{"compound": "niobium disilicide", "space_group": "P6222, No. 180", "system": "free-standing (0001) nanofilm (thickness 0.66 nm), 3 atomic layers, 300 K, current along [11-20]", "method": "PBEsol + non-self-consistent spin-orbit coupling on rescaled r2SCAN geometries", "remark": "not checked against measurements", "ballistic-limit G/W (chemical potential shift Δμ = -0.2 eV) [G₀/nm]": 5.53, "ballistic-limit G/W (chemical potential shift Δμ = -0.1 eV) [G₀/nm]": 4.52, "ballistic-limit G/W (chemical potential shift Δμ = +0.1 eV) [G₀/nm]": 5.24, "ballistic-limit G/W (chemical potential shift Δμ = +0.2 eV) [G₀/nm]": 5.40}
{"compound": "iridium", "space_group": "Fm-3m, No. 225", "system": "free-standing (111) nanofilm (thickness 1.11 nm), 5 atomic layers, with 7.8 F atoms/nm² adsorbed in an ordered layer on the top face, 300 K, current along [10-1]", "method": "PBEsol on rescaled r2SCAN geometries", "remark": "not checked against measurements", "ballistic-limit G/W (chemical potential shift Δμ = -0.2 eV) [G₀/nm]": 21.3, "ballistic-limit G/W (chemical potential shift Δμ = -0.1 eV) [G₀/nm]": 22.6, "ballistic-limit G/W (chemical potential shift Δμ = +0.1 eV) [G₀/nm]": 20.0, "ballistic-limit G/W (chemical potential shift Δμ = +0.2 eV) [G₀/nm]": 20.3}
{"compound": "Mo3Al", "space_group": "Pm-3n", "system": "free-standing 0.93 nm thick (100) film, 7 atomic layers, both faces Al/Mo-terminated, 300 K, current along the less conductive in-plane <100> axis", "method": "PBEsol + non-self-consistent spin-orbit coupling on rescaled r2SCAN geometries", "remark": "not checked against measurements", "ballistic Landauer conductance per width [G₀/nm]": 7.35, "conductance per unit cross-section in the ballistic limit [×10¹⁵ S/m²]": 0.617, "ballistic conductance per area normalized to the bulk value": 1.11, "σ/σ_bulk in the constant relaxation time approximation with τ = τ_bulk": 0.836}
{"compound": "CoSi", "space_group": "P213", "system": "free-standing 0.66 nm thick (100) film, 12 atomic layers, both faces Co/Si-terminated and cut 0.87 Å above the next Co/Si layer, with 5.2 H atoms/nm² adsorbed in an ordered layer on the top face, 300 K, current along the more conductive in-plane <100> axis", "method": "r2SCAN meta-GGA", "remark": "not checked against measurements; magnetic here, unlike the bulk, perhaps spuriously", "ballistic-limit G/W (chemical potential shift Δμ = -0.2 eV) [G₀/nm]": 3.24, "ballistic-limit G/W (chemical potential shift Δμ = -0.1 eV) [G₀/nm]": 2.86, "ballistic-limit G/W (chemical potential shift Δμ = +0.1 eV) [G₀/nm]": 1.91, "ballistic-limit G/W (chemical potential shift Δμ = +0.2 eV) [G₀/nm]": 2.00}